Relaxed structures from a DFT study of an O vacancy near the interface of amorphous Al2O3 on SnO(001)

They can include metastable forms and reference structures, such as a clean host or a free molecule. Learned potentials proposed many of the starting structures, and made any amorphous part.

A periodic cell (Al100O245Sn96), relaxed in HSE06+D3(BJ):
441
Lattice="10.7281 10.7281 0 -10.7281 10.7281 0 0 0 28.4067" pbc="T T T"
Sn 1.738 2.03 1.743
Sn 4.524 4.623 1.696
Sn -0.792 4.723 1.676
Sn -3.589 7.361 1.683
Sn 7.126 7.372 1.675
Sn -1.043 10.105 1.697
Sn 9.686 10.106 1.698
Sn -3.653 12.678 1.702
Sn 7.079 12.681 1.705
Sn 1.74 12.756 1.737
Sn 4.529 15.348 1.696
Sn -0.798 15.459 1.661
Sn 1.81 7.457 1.864
Sn -6.45 9.992 1.889
Sn 4.283 9.99 1.895
Sn 1.806 18.189 1.859
O -2.187 3.356 2.731
O -2.187 14.083 2.714
O -4.82 5.941 2.847
O -2.135 6.041 2.818
O 3.217 6.039 2.808
O 0.329 8.805 2.844
O 0.287 11.475 2.843
O -2.139 16.771 2.794
O 3.219 16.768 2.802
O 0.332 19.531 2.85
O 0.289 0.746 2.852
O 3.179 3.344 2.922
O 5.9 5.939 2.851
O 0.559 6.126 2.917
O -5.038 8.62 2.85
O 5.682 8.631 2.881
O -2.345 8.724 2.904
O 8.385 8.731 2.906
O -5.091 11.302 2.871
O 5.64 11.309 2.875
O -4.868 13.981 2.948
O 5.857 13.988 2.949
O 3.178 14.072 2.915
O 0.484 14.158 2.946
O 0.556 16.85 2.902
O 0.485 3.429 2.961
O -7.776 11.395 2.986
O -2.416 11.418 2.97
O 2.951 11.393 2.986
O 8.314 11.422 2.974
O -7.718 8.692 3.166
O 3.004 8.689 3.171
Sn -0.97 2.06 4.006
Sn -3.487 4.648 3.965
Sn 1.856 4.707 4.038
Sn -0.929 7.402 4.001
Sn -3.691 10.02 4.037
Sn 7.039 10.024 4.044
Sn -0.969 12.793 3.996
Sn -3.487 15.376 3.955
Sn 1.852 15.436 4.028
Sn -0.935 18.128 3.993
Sn -6.226 7.271 4.055
Sn 4.498 7.269 4.066
Sn -9.134 10.115 4.099
Sn 1.592 10.114 4.097
Sn -6.299 12.714 4.066
Sn 4.429 12.716 4.066
Sn 1.761 1.945 6.53
Sn -0.805 4.622 6.514
Sn 4.559 4.586 6.526
Sn -3.552 7.28 6.52
Sn 1.812 7.31 6.527
Sn 7.175 7.28 6.519
Sn -6.359 9.951 6.531
Sn -0.998 9.983 6.524
Sn 4.369 9.951 6.532
Sn 9.731 9.981 6.524
Sn -3.607 12.64 6.521
Sn 7.121 12.641 6.52
Sn 1.761 12.673 6.529
Sn -0.805 15.35 6.511
Sn 4.558 15.314 6.526
Sn 1.812 18.038 6.526
O 0.338 0.608 7.627
O -2.173 3.262 7.599
O 3.189 3.261 7.645
O -2.131 5.948 7.641
O 3.234 5.944 7.625
O -4.982 8.599 7.62
O 5.746 8.599 7.621
O 0.375 8.654 7.619
O -5.029 11.278 7.634
O 0.338 11.337 7.627
O 5.699 11.279 7.635
O -2.172 13.99 7.598
O 3.189 13.989 7.644
O -2.131 16.676 7.638
O 3.234 16.673 7.624
O 0.376 19.381 7.619
O 0.501 3.29 7.728
O -4.808 5.916 7.69
O 0.558 5.972 7.696
O -2.298 8.624 7.728
O 8.43 8.623 7.727
O -7.713 11.307 7.693
O -2.35 11.312 7.718
O 3.014 11.307 7.692
O 8.378 11.311 7.716
O -4.855 13.961 7.735
O 0.501 14.018 7.728
O 5.871 13.962 7.735
O -4.808 16.644 7.69
O 0.559 16.7 7.693
O -7.66 8.622 7.762
O 3.068 8.622 7.764
Sn -0.923 1.928 8.791
Sn -3.48 4.587 8.795
Sn 1.879 4.616 8.8
Sn -6.229 7.263 8.802
Sn -0.869 7.291 8.801
Sn 4.499 7.263 8.803
Sn -9.039 9.976 8.804
Sn -3.675 9.951 8.807
Sn 1.688 9.976 8.805
Sn 7.053 9.951 8.806
Sn -6.281 12.627 8.809
Sn 4.446 12.628 8.808
Sn -0.923 12.657 8.791
Sn -3.479 15.315 8.794
Sn 1.879 15.344 8.799
Sn -0.869 18.018 8.8
Sn -0.768 4.461 11.24
Sn -0.768 15.191 11.241
Sn 1.79 1.817 11.257
Sn -3.571 7.231 11.301
Sn 1.917 7.227 11.286
Sn 7.159 7.231 11.302
Sn -6.349 9.891 11.349
Sn -0.996 9.926 11.29
Sn 9.732 9.925 11.289
Sn 1.789 12.545 11.257
Sn -3.6 12.56 11.319
Sn 7.128 12.56 11.319
Sn -6.085 15.251 11.278
Sn 4.643 15.251 11.278
Sn 1.916 17.956 11.284
Sn 4.379 9.891 11.35
O -2.056 5.849 12.347
O -7.473 13.889 12.31
O 3.256 13.89 12.311
O 0.322 0.516 12.355
O -2.13 3.164 12.37
O 0.627 5.871 12.416
O 3.305 5.863 12.375
O 0.38 8.539 12.368
O -4.952 8.563 12.431
O 5.777 8.564 12.432
O 0.322 11.245 12.356
O -2.131 13.892 12.37
O -2.055 16.578 12.351
O 0.627 16.6 12.416
O 3.306 16.592 12.373
O 0.38 19.267 12.367
O 0.556 3.175 12.464
O -4.734 5.862 12.479
O -7.726 11.234 12.5
O -5.038 11.235 12.454
O -2.37 11.191 12.492
O 3.002 11.233 12.5
O 5.69 11.235 12.454
O 8.358 11.191 12.491
O -4.814 13.916 12.548
O 0.556 13.904 12.466
O 5.914 13.916 12.548
O -4.733 16.59 12.478
O -7.649 8.544 12.594
O -2.268 8.494 12.589
O 3.08 8.543 12.597
O 8.461 8.495 12.591
Sn -0.817 7.162 13.357
Sn -0.816 17.892 13.359
Sn 1.972 4.474 13.507
Sn 1.973 15.204 13.506
Sn -0.875 1.859 13.604
Sn -3.431 4.511 13.609
Sn -9.042 9.92 13.637
Sn -3.676 9.898 13.639
Sn 1.686 9.92 13.638
Sn 7.053 9.899 13.639
Sn -6.285 12.592 13.629
Sn -0.875 12.587 13.604
Sn 4.444 12.592 13.63
Sn -3.432 15.238 13.61
Sn -6.204 7.185 13.662
Sn 4.525 7.185 13.664
O -0.234 4.557 15.647
O -0.231 15.291 15.643
Al -0.316 6.516 15.89
Al -0.312 17.252 15.893
O 1.517 6.256 16.071
O 1.522 16.99 16.077
O -7.64 8.809 16.439
O 3.093 8.791 16.427
Al 1.38 15.266 16.547
Al 1.377 4.534 16.552
O 0.108 8.196 16.665
O 0.111 18.929 16.674
O -1.772 6.057 16.932
O -1.769 16.787 16.932
O 2.587 3.467 17.026
Al 1.883 7.718 16.96
O 2.585 14.189 17.009
Al 1.886 18.453 16.966
Al -1.178 4.387 17.13
Al -1.176 15.117 17.125
O 0.566 1.607 17.34
O -1.843 10.769 17.31
O 8.897 10.772 17.325
O 0.563 12.328 17.313
O -2.075 2.975 17.609
Al -0.853 9.289 17.643
Al -6.856 9.786 17.607
Al 3.877 9.774 17.591
O -2.075 13.705 17.604
O -4.898 14.767 17.695
O 5.832 14.763 17.686
Al -0.847 20.02 17.655
Al -8.537 12.727 17.829
Al 2.188 12.717 17.803
Al -1.025 1.518 17.908
O -7.333 11.43 17.912
O 3.391 11.417 17.887
Al -1.028 12.242 17.882
O -2.409 8.542 17.984
O 8.323 8.539 17.976
O -5.066 9.412 17.993
O 5.665 9.401 17.985
O 0.301 4.715 18.075
O 0.304 15.443 18.071
Al -3.388 10.22 18.203
Al 7.347 10.212 18.198
Al -2.355 6.85 18.394
Al -3.749 13.71 18.404
Al 6.978 13.703 18.399
Al -2.353 17.577 18.395
O -6.35 6.709 18.499
O 4.388 6.684 18.509
O 1.741 7.108 18.658
O -4.007 11.968 18.726
O 6.723 11.959 18.712
O 1.737 17.845 18.665
O -3.958 6.638 18.921
O -3.952 17.362 18.927
Al -4.972 5.145 19.026
Al -5.176 7.91 18.99
Al 5.553 7.902 18.987
Al -4.978 15.874 19.037
O -7.667 9.325 19.125
O 3.069 9.314 19.11
O -0.012 9.423 19.209
O -0.013 20.16 19.224
Al 0.512 5.925 19.382
Al 0.513 16.653 19.381
O -1.136 1.232 19.625
O -1.256 6.196 19.597
O -1.135 11.944 19.595
O -1.254 16.923 19.6
Al 3.249 6.166 19.709
O -8.51 12.678 19.693
O 2.22 12.672 19.665
Al 3.246 16.908 19.7
O -3.639 4.083 19.82
Al -7.704 11.011 19.839
Al 3.028 11.005 19.814
O -3.641 14.81 19.83
Al 1.594 8.579 19.932
Al 1.585 19.315 19.943
O -3.048 10.117 19.985
O 7.688 10.111 19.979
O 1.905 5.023 20.202
O 1.91 15.752 20.189
O 4.575 5.146 20.444
Al -1.188 10.066 20.444
O 4.577 15.883 20.42
Al 9.544 10.085 20.464
Al -4.299 11.515 20.49
Al 6.435 11.5 20.476
O 4.572 11.318 20.647
O -5.039 8.404 20.715
O 5.693 8.394 20.711
O -6.16 11.325 20.673
Al 2.109 3.316 20.818
O 0.556 7.285 20.781
Al 2.113 14.04 20.785
O 0.555 18.011 20.791
O 3.004 7.362 21.042
Al -0.732 2.023 21.093
O -8.835 9.99 21.107
O 1.901 10.001 21.082
Al -0.736 12.732 21.059
O 3 18.091 21.051
O -1.787 8.472 21.312
O -1.782 19.198 21.319
Al -1.306 6.688 21.368
O 6.257 13.016 21.427
Al -1.303 17.415 21.372
Al -3.496 9.018 21.542
Al 7.234 9.002 21.542
O -4.478 13.027 21.454
O 0.575 13.785 21.547
O 0.579 3.069 21.588
Al -3.471 3.88 21.583
Al -3.474 14.614 21.594
O -1.87 3.153 21.825
O -0.659 11.114 21.817
O 10.075 11.13 21.843
O -7.16 13.901 21.817
O -1.874 13.856 21.805
O 3.573 13.898 21.783
O -2.848 5.813 21.905
Al -6.261 7.927 21.922
Al 4.471 7.919 21.916
O -2.843 16.53 21.917
Al -6.1 12.529 21.989
Al 4.631 12.524 21.959
Al 1.493 6.431 22.075
O -3.866 10.692 22.118
O 6.856 10.675 22.106
Al 1.503 17.161 22.077
Al 4.349 4.846 22.234
Al 4.365 15.572 22.199
O -0.14 5.593 22.345
O -0.126 16.305 22.342
O -5.723 6.491 22.721
O 4.996 6.492 22.735
Al 2.104 9.474 22.735
Al -8.643 9.457 22.762
Al -0.613 3.912 22.917
O 2.636 5.292 22.899
Al -0.595 14.607 22.86
O 2.665 16.025 22.872
O -6.881 9.204 22.98
O 3.86 9.21 22.96
O 6.023 15.047 22.993
O -4.701 15.064 23.028
Al -3.987 6.358 23.136
O -3.825 8.249 23.098
O 6.905 8.233 23.099
O 1.492 7.848 23.224
Al -3.992 17.069 23.154
O 1.464 18.551 23.262
Al -0.229 11.283 23.523
O 4.391 11.801 23.541
Al -0.223 0.576 23.561
Al 7.38 11.338 23.613
Al -3.362 11.366 23.63
O -6.336 11.803 23.572
O -9.367 10.601 23.846
O 1.357 10.596 23.832
O -0.222 2.303 23.908
O -0.204 13.005 23.876
O -1.793 10.703 24.116
O 8.941 10.686 24.11
O 7.297 12.997 24.115
O -3.439 13.023 24.157
O -1.608 4.397 24.332
Al 4.676 9.963 24.348
O -1.576 15.106 24.289
Al -6.071 9.982 24.365
Al 2.656 4.829 24.628
O 4.023 14.391 24.627
Al 2.715 15.562 24.587
Al -4.854 14.129 24.723
Al 5.875 14.071 24.66
O -6.724 14.412 24.657
O -3.585 6.636 24.84
O -4.322 10.409 24.833
O 6.408 10.399 24.816
Al 1.439 7.443 24.928
Al -3.803 8.444 24.899
Al 6.945 8.436 24.905
O -3.557 17.353 24.854
Al 1.386 18.15 24.974
Al 3.751 12.543 25.076
Al -6.986 12.567 25.102
O 1.143 14.97 25.09
O 1.074 4.301 25.189
O -5.596 8.41 25.26
O 5.144 8.4 25.251
Al -2.338 2.982 25.415
O 2.876 6.441 25.399
O -0.064 6.717 25.449
Al -2.333 13.753 25.423
O 2.862 17.155 25.409
Al 0.506 13.197 25.522
Al -0.463 15.657 25.526
Al 0.491 2.546 25.552
O -7.139 10.612 25.637
O 3.606 10.597 25.615
O -0.114 17.379 25.56
Al -0.644 5.024 25.686
O 2.115 12.539 25.682
O -8.633 12.562 25.688
O 1.419 8.905 25.805
Al -9.055 10.721 25.8
Al 1.695 10.709 25.792
O 1.387 19.627 25.815
O -0.047 0.591 25.931
O -3.744 4.025 25.883
Al -1.644 10.606 25.896
Al 9.085 10.589 25.893
O -0.035 11.322 25.94
O -5.427 12.791 25.905
O 5.301 12.758 25.873
O -3.693 14.818 25.924
O -2.254 8.866 26.01
O 8.45 8.878 26.012
Al -3.673 5.708 26.333
Al -6.427 7.211 26.294
Al 4.308 7.205 26.282
O -0.872 3.319 26.434
Al -4.418 11.477 26.438
Al 6.317 11.459 26.416
O -2.707 11.911 26.438
O 8.019 11.907 26.412
O -0.817 14.069 26.397
Al -3.625 16.53 26.427
Al -1.137 7.549 26.655
O -1.965 5.976 26.845
Al -1.312 18.182 26.778
O -5.2 6.214 26.966
O 5.499 6.189 26.966
O -7.338 8.231 27.425
O 3.415 8.237 27.422
Al -6.876 9.984 27.393
Al 3.879 9.986 27.377
Al 1.596 8.683 27.596
O -5.239 10.517 27.586
O 5.509 10.515 27.584
Al 1.54 19.406 27.603
O -8.632 10.394 27.679
O 2.129 10.403 27.668
O -0.053 8.145 27.869
O -0.106 18.84 27.881
